DFT (PBEsol) gives Tl2MnSiTe4 in I-42m a mean electron mass of 0.38 electron masses.
TASK gives Hf4SnS9Se in P3m1 (at 2 GPa) a mean electron mass of 0.56 electron masses.
r2SCAN+D3(BJ) gives CCl3F3Si in C2/m (at 3 GPa) a mean electron mass of 1.58 electron masses.
TASK gives SrMoWS6 in C2/m a mean electron mass of 0.62 electron masses.
r2SCAN meta-GGA gives ordered CdS0.75Te0.125Se0.125 in Pm a mean electron mass of 0.14 electron masses.
DFT (PBEsol) predicts that LiCu2TaSeS3 in Ima2 has a mean electron mass of 1.02 electron masses.
TASK predicts that TiSiO4 in F-43m has a mean electron mass of 3.97 electron masses.
rSCAN predicts that ordered BiSb2O4Br0.5Cl0.5 in I4/mmm has a mean electron mass of 0.30 electron masses.
r2SCAN meta-GGA gives Ga3AlBN5 in R3m a mean electron mass of 0.25 electron masses.
rev-vdW-DF2 predicts that Cu2N2C2SO in Pm has a mean electron mass of 1.06 electron masses.
DFT-LDA predicts that β-cristobalite SiO2 in I-42d has a mean electron mass of 1.88 electron masses. In experiments on SiO2 (amorphous), the electron mass is 0.5 m_e (film, tunnelling effective mass, thermally grown thin oxide, Fowler-Nordheim tunnelling).
optPBE-vdW gives Be2Zn3SSe4 in I-4m2 a mean electron mass of 0.16 electron masses.
HSE06 hybrid DFT predicts that Cs4HClBr2 in P2/m (remark: doubtful) has a mean electron mass of 0.66 electron masses.
rVV10 gives C10H4F2O2S in Pnma (at 1.5 GPa) a mean electron mass of 2.15 electron masses.
HSE06+D3(BJ) gives C20H12F2N4O4 in C2/c (+0.5% biaxial strain in the (100) plane) a mean electron mass of 8.52 electron masses.
DFT (PBEsol) gives CeNF in R-3m (remark: doubtful: the result may have an error that comes from the set-up or the analysis) a mean electron mass of 5.83 electron masses.
r2SCAN+D3(BJ) predicts that Ge2H6O2Te in Cmcm has a mean electron mass of 0.47 electron masses.
TPSS gives KCN in R3m (at 20 GPa) a mean electron mass of 0.65 electron masses.
TM gives Sr2ZrPbO6 in Pmma a mean electron mass of 0.40 electron masses.
optPBE-vdW gives BeCd6Se7 in R3 a mean electron mass of 0.07 electron masses.
rVV10 predicts that CTe2 in Pbcn (remark: doubtful) has a mean electron mass of 0.59 electron masses.
r2SCAN+D3(BJ) gives CH3GeNO in Pnma (at 4 GPa) a mean electron mass of 0.72 electron masses.
DFT (PBEsol) gives BaCaSbH in P63mc a mean electron mass of 1.23 electron masses.
r2SCAN meta-GGA predicts that Ba2Al2O5 in P4/mmm (at 5 GPa) has a mean electron mass of 0.68 electron masses.
DFT-LDA predicts that Mg2Al2Se5 in P-3m1 (at 1 GPa) has a mean electron mass of 0.17 electron masses.
SCAN predicts that Cs2Te3 in Cmc21 (-2% uniaxial strain along [100]) has a mean electron mass of 0.43 electron masses.
DFT-LDA gives CaBPO5 in P3221 a mean electron mass of 0.54 electron masses.
PBEsol+SOC gives Ruddlesden-Popper Ba2ZrO4 in I4/mmm (remark: doubtful) a mean electron mass of 0.52 electron masses.
mBJ gives Mg2Hf2SnO8 in C2/m a mean electron mass of 0.63 electron masses.
DFT-LDA gives PtN2 in Pa-3 (-1.5% biaxial strain in the (111) plane, other dimensions held) (remark: doubtful) a mean electron mass of 0.59 electron masses.
rVV10 gives CSe2 in Pa-3 (at 1.5 GPa) a mean electron mass of 1.45 electron masses.
HSE06 hybrid DFT gives SrPdAs2O6 in R3m a mean electron mass of 0.97 electron masses.